Calculated properties

MgMnOS (Cm), ε_[100] = +3.6%, uniaxial by B3LYP -> calculated VBM–CBM gap 2.1 eV
WNbSe₂Te₂ (P3m1), (0001) plane strained biaxially by +1.6%, remaining dimensions unchanged by rev-vdW-DF2 -> calculated VBM–CBM gap 0.0 eV
NaSb (P21/c) by DFT-PBE -> calculated VBM–CBM gap 0.4 eV; vs observed: band gap 0.82 eV
orthorhombic lead chloride, under biaxial strain of +1.2% in the (010) plane by rSCAN -> calculated VBM–CBM gap 4.3 eV; vs observed: unstrained PbCl2 (orthorhombic, Pnma): band gap 4.86 eV (5 K, from n=1 and n=2 excitons, assumed hydrogenic, exciton series)
PtSSe (P3m1), ordered, space group P3m1, 40% unlike pairs by rev-vdW-DF2 (remark: doubtful: it relaxed to a cell whose proportions differ from the given one's by over 8%) -> calculated VBM–CBM gap 0.0 eV
Co2Ru2GeSi3 (Pm) by DFT-PBE -> calculated VBM–CBM gap 0.0 eV
Ti₂TaVSi₄ (Pmmm), ε_[010] = -0.75%, uniaxial by DFT-PBEsol -> calculated VBM–CBM gap 0.0 eV
Pd₃Sn (Pm-3m), lattice fixed to that of Ti₃Sn by DFT-HSE06 -> calculated VBM–CBM gap 0.0 eV